First-principles data

When the reaction As(CH3)3(g) → As(CH3)2* + CH3* (dissociative adsorption; As(CH3)2 goes to the P atom and CH3 to the In atom) at two bonded surface atoms (bare In and bare P) on InP(110) (clean surface) (simulation cell of area 1.47 nm²) is calculated with r2SCAN+rVV10, the As-P distance at the transition state (a bond that the reaction forms) is 3.00 Å, the C-In distance at the transition state (a bond that the reaction forms) is 2.33 Å and the As-C distance at the transition state (a bond that the reaction breaks) is 2.75 Å.